DFT results

Compound; Symmetry; Functional; Elastic shear modulus [GPa]; Young modulus [GPa]
KCo₂As₂; I4/mmm; DFT-r2SCAN; 36; 87
Ga₃Ge₂As₂; Cm; DFT-PBEsol; 32; 81
Na₂Cu₃(SeO₃)₄; P-1; r2SCAN+U; 12; 31
TiNbS₃; P3m1; DFT-r2SCAN; 29; 72
Mg₃VO₂N₂; R-3m; DFT-r2SCAN; 151; 361
MnOs₃B₈; P6₃/mmc; DFT-PBEsol; 238; 579
RbPd₂S₃; R-3m; r2SCAN+rVV10; 16; 42
Sc₆RuSe₂; P-62m; DFT-PBEsol; 42; 107
Pr8YGa; P4/mmm; DFT-r2SCAN; 22; 55
Nd₂NiPdO₅; P2/m; DFT-r2SCAN; 65; 172
GdFeO3-type lanthanum titanium trioxide; -; r2SCAN+U; 66; 174
Nb5TcNi2B6; Cm; DFT-r2SCAN; 175; 434
YNiCu₄; P-6m2; DFT-r2SCAN; 55; 144
BeAl₂Ta₂O₉; R-3c; DFT-r2SCAN; 153; 383
Sc4Ti3O12; P-1; DFT-r2SCAN; 84; 220
MgSnAsP; I212121; r2SCAN+rVV10; 27; 70